{"formula": "Pb2TiZr3N2", "sg": "P3m1, No. 156", "case": "(10-11)-oriented surface", "xc": "r²SCAN", "surface formation energy [J/m2]": 1.29}
{"formula": "β-NaFeO2-type cadmium germanium nitride", "case": "(100)-oriented surface", "xc": "r2SCAN+rVV10", "surface formation energy [J/m2]": 1.70}